Computed values

We ran r²SCAN+rVV10 on GaN (P4/nmm) and found that its ΔH_f is 0.08 eV/atom. When GaN (P63mc) is measured, the formation enthalpy is -37.7 kcal/mol (N2 equilibrium pressure).